Computed values

Y5ScN6 (C2/m) by DFT-r2SCAN => shear modulus 131 GPa, E 315 GPa
ThNi2H6 (P6/mmm) by DFT-r2SCAN => mean atomic volume 8 Å³/atom
Ni$_2$Gd$_2$O$_5$ (P4/mmm) by r²SCAN+U => enthalpy of formation -2.4 eV atom⁻¹
Al$_2$Os (I4/mmm), (0 0 1)-oriented surface by DFT-r2SCAN => work function 3.1 eV
ZnY$_2$BaO$_5$ (Pnma) by DFT-r2SCAN => total magnetic moment per atom 0.0 Bohr magnetons per atom
AlZnSbTe (R3m) by r²SCAN+rVV10 => enthalpy of formation -0.4 eV atom⁻¹
NaLa(CO3)2 (Pmc21) by DFT-HSE06 => theoretical E$_g$^dir 5.74 eV
V$_3$Ba$_2$O$_9$ (P2$_1$) by r²SCAN+U => total magnetic moment per atom 0.0 Bohr magnetons per atom